At the DFT (PBEsol) level, the (010) facet of Mn2Rh3Ge in Cmmm, #65 (film 6.4 angstroms in thickness) shows a magnetic moment per atom of 1.36 μ_B/atom.
According to PBEsol+SOC, a slab model of the (001) surface of ZrTiSn (~8 Å thick, indexed on the ordered crystal's axes, outermost Sn replaced by Ga) has a magnetic moment per atom of 0.34 μ_B/atom.
At the TASK level, the (010) facet of TiVO4 in P21/m, #11 (film 9.2 angstroms in thickness) shows a magnetic moment per atom of 0.17 μ_B/atom.
At the HSE06 hybrid DFT level, Fe8Si in I4/mmm, #139 shows a magnetic moment per atom of 2.40 μ_B/atom.
According to r2SCAN meta-GGA, the (110) facet of Ti3Ru in Fm-3m, #225 (film 6.6 angstroms in thickness) has a magnetic moment per atom of 0.73 μ_B/atom.
According to DFT-LDA, the (100) surface of Ti2NiZn5 in I4/mmm (9.6 Å film) has a magnetic moment per atom of 0.00 μ_B/atom.
At the r2SCAN meta-GGA level, an ultrathin sheet of Mn2Ga2Se5 in P-3m1, #164 (2 ML) (remark: not the ground state) shows a magnetic moment per atom of 1.11 μ_B/atom.
At the DFT (PBEsol) level, the (001) surface of FeCo6Ni5 in Immm (10.3 Å film) shows a magnetic moment per atom of 1.36 μ_B/atom.
According to HSE06 hybrid DFT, the (100) facet of BaCoO3 in Cmcm, #63 (film 5.7 angstroms in thickness) has a magnetic moment per atom of 0.60 μ_B/atom.
According to DFT-LDA, La2Fe3 in P-3m1, #164 has a magnetic moment per atom of 0.69 μ_B/atom.
According to DFT-LDA, an ultrathin sheet of CrSCl in P3m1, #156 (3 ML) has a magnetic moment per atom of 1.00 μ_B/atom.
According to HSEsol, Co4Pd in R-3m, #166 (remark: doubtful: the cells may be in different spin or electronic states, so their differences needn't come from the stated change) has a magnetic moment per atom of 1.65 μ_B/atom.
According to HSE06 hybrid DFT, the (100) facet of ZrMoO4 in Cmmm, #65 (film 13.4 angstroms in thickness) has a magnetic moment per atom of 0.33 μ_B/atom.
According to PBEsol+SOC, IrCoGe2 in P4/mmm, #123 has a magnetic moment per atom of 0.13 μ_B/atom.
At the HSE06 hybrid DFT level, the (110) facet of Fe3Pt2Ni5 in P4/mmm, #123 (film 7.3 angstroms in thickness) (remark: doubtful: the run may have ended in a false, metastable or unconverged electronic or spin state) shows a magnetic moment per atom of 1.45 μ_B/atom.
At the r2SCAN meta-GGA level, CsYMnBr6 in P312, #149 shows a magnetic moment per atom of 0.56 μ_B/atom.
At the WC level, rock-salt TmSb shows a magnetic moment per atom of 0.75 μ_B/atom.
According to DFT-LDA, the (001) facet of Cd2CuP2O8 in P-1, #2 (film 13.0 angstroms in thickness) has a magnetic moment per atom of 0.00 μ_B/atom.
According to r2SCAN meta-GGA, CrAg3S4 in Fmm2, #42 has a magnetic moment per atom of 0.13 μ_B/atom.
According to r2SCAN+D3(BJ)-ATM, the (100) facet of Cs2RhF4Cl2 in I4/mmm, #139 (film 13.8 angstroms in thickness) has a magnetic moment per atom of 0.11 μ_B/atom.
According to HSE06 hybrid DFT, orthorhombic La2CoO4 in Cmce has a magnetic moment per atom of 0.43 μ_B/atom.
At the DFT (PBEsol) level, a slab model of the (110) surface of NiAl5 (approx. thickness 8 Å, Ti instead of the outermost Al) shows a magnetic moment per atom of 0.14 μ_B/atom.
At the HSEsol level, the (001) surface of CaRuO3 in Pnma (5.3 Å film) shows a magnetic moment per atom of 0.40 μ_B/atom.
At the DFT (PBEsol) level, Pd3Ni7 in C2/m, #12 shows a magnetic moment per atom of 0.57 μ_B/atom.
At the DFT (PBEsol) level, ScTiCo2 in Fm-3m, #225 shows a magnetic moment per atom of 0.22 μ_B/atom.
According to HSE06 hybrid DFT, CsAgRuBr3Cl3 in P1 has a magnetic moment per atom of 0.22 μ_B/atom.
At the r2SCAN meta-GGA level, the (11-20) facet of Ba2PtNi in R3m, #160 (film 8.6 angstroms in thickness) shows a magnetic moment per atom of 0.13 μ_B/atom.
According to DFT (PBEsol), the (11-20) facet of CeAl2Ge2 in P-3m1, #164 (film 8.5 angstroms in thickness) (remark: doubtful) has a magnetic moment per atom of 0.20 μ_B/atom.
According to r2SCAN meta-GGA, the (111) facet of L12 VPd3 (film 11.1 angstroms in thickness) has a magnetic moment per atom of 0.44 μ_B/atom.
According to DFT-LDA, the (100) surface of FeRhPd in P4/nmm (4.0 Å film) has a magnetic moment per atom of 1.23 μ_B/atom.
According to r2SCAN meta-GGA, the (010) facet of double perovskite Sr2CeIrO6 (film 11.7 angstroms in thickness) has a magnetic moment per atom of 0.10 μ_B/atom.
According to r2SCAN+rVV10, the (100) facet of VSiSb in P4/nmm, #129 (film 8.8 angstroms in thickness) has a magnetic moment per atom of 0.27 μ_B/atom.